At the PBEsol level, Mg2Cd2SeTe3 (#5) shows a calculated maximum gap around the Fermi energy of 1.116 eV and a calculated energy gap between occupied and unoccupied states of 1.116 eV.

According to PBEsol, Ca2ScBiO6 (#14) has an electron effective mass m* of 0.73 mₑ.

At the r2SCAN+rVV10 level, the neutral Ru_{Ir} defect in La2RuIrP2O2 (#115) (32-atom supercell, referenced to the pure elements) shows an E_form of -0.19 eV.

At the HSE06 level, Al substituting for In (site 1 of 2) in CdIn2S2Se2 (C2) (1 in 10) shows an energy of substitution of -1.08 eV.

At the r2SCAN+SOC level, Zr4BTe4 (#12) shows a density of states within about 0.4 eV of the Fermi energy of 0.343 states/eV per atom.

At the PBEsol level, Ti3TaAl2C2 (#156) shows a density of states within about 0.4 eV of the Fermi energy of 0.376 states/eV per atom.

At the rev-vdW-DF2 level, a neutral Ge-on-Au antisite (site 4 of 7) in Au14CuGe (Amm2) (32-atom cell, from the pure elements) (remark: doubtful: it includes the strain energy of another functional's geometry) shows an E_form of 0.10 eV.

According to HSE06, the neutral Va_{Hf} defect (site 3 of 3) in Hf3TaNb3C7 (#8) (42-atom supercell, referenced to the pure elements) (remark: doubtful: it includes the strain energy of another functional's geometry) has an E_form of 6.99 eV.